Calculated properties

- methylated amorphous SiO2 as a model for SiOCH, with 2.8 Si–CH3 nm⁻² and 1.4 OH nm⁻², reaction [C4H12NSi]* + Ru(PhEt)(Et-chd) → [C4H12NSi]Ru(PhEt)* + Et-chd (Ru(PhEt)(Et-chd) = (1-ethyl-1,4-cyclohexadiene)(ethylbenzene)ruthenium) at a full inhibitor layer of bis(dimethylamino)dimethylsilane (bound by SiMe2(NMe2)2 + H* → SiC4H12N* + C2H7N; 0.7 per nm²), 1.45 nm² supercell: ωB97M-V//r2SCAN+rVV10 (remark: not checked against measurements; one patch of a glass that a learned potential made; other bonds change too; the slab may have a lower form) ΔE_rxn (separated reactants → separated products) 1.73 eV
- non-crystalline In–Ga–Zn oxide with [In]:[Ga]:[Zn] = 2:2:1, O atom (of a hydroxyl; neighbours Ga at 1.89 Å (which has 4 O), In at 2.17 Å (6 O); H at 0.994 Å; 0.99 Å from the defect) at interstitial H (charge +1; as a hydroxyl; nearest metals Ga at 2.4 Å, In at 2.5 Å, Ga at 2.7 Å, Ga at 2.8 Å and In at 3.2 Å): r2SCAN (remark: not checked against measurements; a learned potential made the glass; without the cell's charged background, about 0.2 eV higher per unit of positive charge; with the core hole its sign may differ) initial-state O 1s core-level binding energy shift relative to the O average in the defect-free film 0.26 eV, initial-state chemical shift of the O 1s XPS binding energy from the same atom's defect-free value 0.24 eV
- non-crystalline In–Ga–Zn oxide with [In]:[Ga]:[Zn] = 3:1:1, In atom (bonded to 6 O; 3.34 Å from the defect) at interstitial H (charge +1; as a hydroxyl; nearest metals In at 2.4 Å, In at 2.5 Å, In at 2.6 Å, Ga at 3.1 Å and In at 3.1 Å): LAK on r2SCAN geometries (remark: such values missed their lab check, which had only other elements; a learned potential made the glass) C_Q(¹¹⁵In) 202 MHz
- bare TiN(100), RuO4 adsorbed on a full inhibitor layer of ethanol (bound by EtOH → C2H5O* + ½ H2; 6.7 per nm²), less one molecule per cell,, 1.78 nm² cell: transition-state theory on optB88-vdW//r2SCAN+rVV10 (remark: not checked against measurements; with estimated vibrations) activation energy of non-dissociative desorption at 250 °C (Arrhenius) 5.66 eV, log10(k_des/s⁻¹) for molecular desorption at 150 °C -49.7, log10(k_des/s⁻¹) for molecular desorption at 250 °C -36.8, log10(k_des/s⁻¹) for molecular desorption at 350 °C -28.0
- gas-phase dissociative electron attachment e⁻ + SiCl2(NHtBu) → SiCl(NHtBu) + Cl⁻: PBE0-D3(BJ)//ωB97X-D3(BJ) (remark: not checked against measurements) thermochemical threshold at 0 K -0.67 eV
- a-MoO3 with 4.1 OH/nm² (Mo native oxide model), reaction C6H6N* + H2O → aniline + OH* at a full inhibitor layer of aniline (bound by aniline + OH* → C6H6N* + H2O; 2.7 per nm²), surface cell area 1.46 nm², p = 10 Pa: transition-state theory on optB88-vdW//r2SCAN+rVV10 (remark: r2SCAN+rVV10 missed its lab check on layers' densities and losses; from a constrained structure, not a true saddle; one patch of a glass that a learned potential made; with estimated vibrations) Arrhenius activation energy at 250 °C, relative to the adsorbed state 0.68 eV, log k (base 10, k in s⁻¹) for the surface reaction from the adsorbed state at 250 °C 8.5, log10 of the reaction probability per impingement at T = 250 °C -3.8
- am-Ga2O3, O atom (bonded to 3 Ga; 3.10 Å from the defect) at an O vacancy (charge 0; the missing O was bonded to 3 Ga; nearest metals Ga at 1.5 Å, Ga at 1.7 Å, Ga at 2.2 Å, Ga at 3.3 Å and Ga at 3.5 Å): r2SCAN (remark: not checked against measurements; a learned potential made the glass; with the core hole its sign may differ) initial-state O 1s core-level binding energy shift relative to the O average in the defect-free film 0.04 eV, initial-state chemical shift of the O 1s XPS binding energy from the same atom's defect-free value -0.07 eV
- GaAs (gallium arsenide), palladium-on-gallium substitution, charge state -1, free-carrier scattering neglected, defect concentration 1 × 10²⁰ cm⁻³: HSE06 (partly with r2SCAN force constants) + T-matrix and Boltzmann transport (remark: the same calculation in r2SCAN missed its lab check on dopants that give free carriers; rough, as its electronic state depends on the k-points; rough, as an atom is too loosely held to be harmonic; the force constants are rough) lattice thermal conductivity κL at 300 K in the mass-only approximation for defect scattering 40.9 W/mK
- amorphous InGaZnO4, In atom (bonded to 5 O; 3.79 Å from the defect) at an O vacancy holding one H (charge +1; as H on metal; the missing O was bonded to 1 In, 1 Ga and 1 Zn; nearest metals In at 1.9 Å, Ga at 2.3 Å, Zn at 2.4 Å, In at 2.8 Å and In at 3.4 Å): LAK on r2SCAN geometries (remark: such values missed their lab check, which had only other elements; a learned potential made the glass) C_Q(¹¹⁵In) -145 MHz
- single Fe atom on freestanding monolayer 1H-MoS2 with an O_S substitutional defect in the upper face: RPBE on r2SCAN+rVV10 geometries (remark: the same calculation in r2SCAN+rVV10 missed its lab check) binding energy at the global-minimum site with respect to the free atom, positive if bound 1.61 eV, saddle-point energy for permeation relative to the free atom 1.50 eV, energy of the lowest-energy site referenced to the adatom on the pristine sheet -0.04 eV, ETS for penetration vs. adatom on the pristine sheet 3.07 eV
- Si–C bond cleavage in the SiC or SiCO cluster model Si(OH)3-CH2SiH3 by HF2⁻ in aqueous solution, 1 further explicit water, etchant at 1 mol/L, associative path: ωB97M-V/C-PCM//B3LYP-D4 (remark: this method missed its lab check; B3LYP-D4 and ωB97M-V disagree, so the saddle may be misplaced; with so few waters the separated reactants lie too high, so the etchant seems too reactive) Δ‡G at 25 °C (greatest increase from the reactants or any preceding local minimum) 136.9 kJ mol⁻¹, per-bond log10 TST rate (rate in s⁻¹) for 1 M etchant at T = 25 °C -11.2
- (Gd, Ta)-codoped t-ZrO2 (P42/nmc) with dopants on 6.25% and 6.25% of cation sites, respectively, fully relaxed Zr28Gd2Ta2O64 supercell, one special quasi-random structure: r2SCAN+rVV10 density ρ 6.512 g/cm3, effective phonon frequency of the polar modes 212 cm⁻¹
- gaseous NiO, name: nickel monoxide: B2GP-PLYP-D3(BJ)//ωB97X-D3(BJ) (remark: this method's mean absolute error is over its lab check's limit; the double hybrid and the other functionals disagree; spin-contaminated) AIE 8.37 eV
- one In atom on a substrate-free 1T-ZrS2 single layer with an isolated S vacancy in the upper atomic plane of S, TS for passing through the sheet: r2SCAN+rVV10 (remark: the saddle is unconfirmed) z − z_mid, with z_mid the mid-plane of the sheet -0.56 Å, QTAIM charge of In 0.45 e, shortest In-S distance 2.46 Å, shortest In-Zr distance 2.73 Å, ΔE_def(sheet) 3.00 eV
- monoclinic zirconium dioxide, tellurium-on-oxygen substitution, oxygen site having 3 zirconium neighbours, mean distance 2.09 Å, excess of spin-up over spin-down worth 0 μB at charge +2 and 1 μB at charge +1, charge +1 relaxed to a metastable form: HISS + one-dimensional multiphonon theory with HSE06 coupling (remark: it has rearranged away from the named sites; one charge is never the lowest (negative U); from an extrapolated curve; near or past the s-wave limit, so it only shows fast capture; depends on where the coupling is taken; such values missed their lab check badly, and real capture can be far faster) σn(T = 300 K) for direct multiphonon capture of an electron at a defect of charge +2 9.5e-14 cm²
- non-crystalline In–Ga–Zn oxide with [In]:[Ga]:[Zn] = 1:1:2, Ga atom (bonded to 4 O; 3.90 Å from the defect) at interstitial H (charge -1; as H on metal; nearest metals Zn at 1.7 Å, In at 1.9 Å, Zn at 2.7 Å, Ga at 2.9 Å and Zn at 3.4 Å): r2SCAN (remark: not checked against measurements; a learned potential made the glass; usually not the lowest form at this charge; includes a lasting rearrangement of the glass; without the cell's charged background, about 0.2 eV higher per unit of positive charge; with the core hole its sign may differ) initial-state Ga 1s core-level binding energy shift relative to the Ga average in the defect-free film 0.38 eV, initial-state chemical shift of the Ga 1s XPS binding energy from the same atom's defect-free value 0.04 eV
- Mg-doped monoclinic Hf0.5Zr0.5O2 (P21/c) with Mg on 3.12% of cation sites and charge-compensating vacancies on 1.56% of O sites, in-plane lattice fixed to the polar phase's (111) plane at +3% biaxial strain, most stable orientation of this phase, one Zr16Hf15MgO63 special quasirandom structure: r2SCAN+rVV10 density ρ 7.889 g/cm3, effective phonon frequency of the polar modes 334 cm⁻¹
- cyclo[CCHCHCHCHCH]_ad → CHCHCHCCHCH_ad on the (10-11) surface of Ru: optB88-vdW//rev-vdW-DF2 (remark: the same calculation in rev-vdW-DF2 missed its lab check) ETS − EIS, with the adsorbed reactant as initial state 1.12 eV
- bare Mo(110), reaction C2H5O* + H2O → EtOH + OH* at a full inhibitor layer of ethanol (bound by EtOH → C2H5O* + ½ H2; 5.9 per nm²), 1.54 nm² cell, gas at 10 Pa: transition-state theory on optB88-vdW//r2SCAN+rVV10 (remark: r2SCAN+rVV10 missed its lab check on layers' densities and losses; a barrierless path may exist; the reference surface relaxed to a lower form) log10 of the rate constant of the reverse reaction in s⁻¹ at 250 °C 12.6, log10 of the reaction probability per impingement at T = 250 °C -2.0
- hydroxylated α-Al2O3(0001) slab carrying 15.3 bridging OH groups per square nanometer of surface, surface Al atom (bonded to 6 O; 0.9 Å below the surface's top heavy atom; one of 7 alike): r2SCAN ΔSCF on r2SCAN+rVV10 geometries (remark: its calibration, in a metal, may not carry over) Al 2p3/2 CEBE (vs. vacuum, calibrated to one measured line) 77.47 eV
- Ce-alloyed polar Pca2₁ Hf0.5Zr0.5O2 with Ce on 6.25% of cation sites, (001) layer, -3% biaxial strain, one quasi-random Hf15Zr15Ce2O64 structure, lowest polarization-inversion path found with no constraint on the path, 32 formula units: r2SCAN (remark: not checked against measurements; the path passes a structure below both polar states) transition-state energy for polarization switching, relative to the initial polar state 33.3 meV per formula unit
- Si substituting for Co at the coincidence interface of Si-terminated CoSi2(111) with β-Si3N4(0001), interface supercell with 4:1 surface cells, twist 0°, Si3N4 strain components -1.2% and -1.2%, 1 antisite atom per 0.49 nm²: r2SCAN (remark: this method missed its lab check; an idealized interface, with no sites tried inside the Si3N4; the fracture surfaces are metastable) negative of the Rice–Wang embrittling potency for an antisite atom on the CoSi2 fracture surface -0.34 eV, areal change in work of separation, antisite atom on the CoSi2 fracture surface -0.11 J/m^2
- Al (space group Fm-3m), slip by 1/2[1-10] on (111): r2SCAN (remark: not checked against measurements) unstable stacking fault energy γ_usf with in-plane relaxation also allowed 217 mJ/m², fractional slip displacement at the energy maximum, with lateral as well as normal relaxation 0.3
- GaN (gallium nitride), phosphorus-on-nitrogen substitution adjacent to an arsenic-on-nitrogen substitution, charge 0, atom: As with 4 Ga at 2.24 to 2.27 Å, part of the defect: PBEsol ΔSCF on r2SCAN geometries (remark: such values missed their lab check) As 3d core-level binding energy shift relative to substitutional As on the Ga site in charge state +2 -4.72 eV
- gaseous HfCl4(SMe2)⁺, doublet, cation of: tetrachloro(dimethyl sulfide)hafnium: ωB97X-D3(BJ) zero-point energy correction 2.215 eV
- (NH2 + H)/AlN(10-10) at full coverage (one NH2 atop each surface Al, one H atop each surface N), band of the Al-N stretch of NH2 bonded to Al (mixed with the motion of the slab's own bonds; one mode per cell) at the reacting site after the step N-H* + Hf(NMe2)4 → N-Hf(NMe2)3* + HNMe2, cell area 0.9 nm²: PBEsol (remark: not checked against measurements; the product may have lower forms) IR intensity per cell from the dynamic dipole normal to the surface 13 km/mol
- wurtzite Al0.67Sc0.33N with 8.33% B on the cation sublattice, (0001) layer, -2% biaxial strain, one quasi-random Al28Sc16B4N48 structure, lowest polarization-inversion path found with no constraint on the path, 48 formula units: r2SCAN+rVV10 VTS per cation 22.33 Å³, c/a ratio at the saddle point 1.603, calculated band gap Eg (at the transition state) 2.99 eV
- amorphous In-Zn-O with In:Zn = 1:3, Zn atom (bonded to 3 O; to 4 O without the defect; 1.85 Å from the defect) at an O vacancy (charge 0; the missing O was bonded to 2 In and 2 Zn; nearest metals Zn at 1.6 Å, Zn at 1.8 Å, In at 1.9 Å, In at 2.8 Å and Zn at 2.9 Å): LAK on r2SCAN geometries (remark: such values missed their lab check; a learned potential made the glass) ⁶⁷Zn NMR quadrupolar coupling parameter C_Q -19.5 MHz
- atomic H adsorbed on Ge(110), with one H on each top Ge atom, coverage 0.74 per nm², reacted: H2 (with H from the surface, unbound): HSE06-D3//r2SCAN+rVV10 (remark: not checked against measurements; other products may be lower) E_ads for reactive adsorption from the gas phase (negative if exothermic) -1.44 eV
- SiI2(CH3)2/Cu(111): rev-vdW-DF2 ΔZPE_ads 0 eV, Bader charge on the adsorbate (net) 0.11 e, adsorption-induced work function shift Δφ for a surface area of 0.9 nm² per adsorbate -1.54 eV, upper end of the adsorbate's harmonic vibrational spectrum 3041 cm⁻¹
- isolated neutral Ti–Br atom pair, spin-polarized (unrestricted), lowest state found: scalar-relativistic r2SCAN ⟨S^2⟩ at 1.2 Å separation 8.76, ⟨S^2⟩ at 1.3 Å separation 1.21, ⟨S^2⟩ at 1.4 Å separation 1.07, ⟨S^2⟩ at 1.5 Å separation 1.03, ⟨S^2⟩ at 1.6 Å separation 1.07, ⟨S^2⟩ at 1.8 Å separation 1.21
- gas-phase dissociative electron attachment e⁻ + CF2=C=CF2 → C3F3⁻ + F, parent molecule: tetrafluoroallene: CCSD(T)//ωB97X-D3(BJ) (remark: not checked against measurements) thermochemical threshold at 0 K 2.93 eV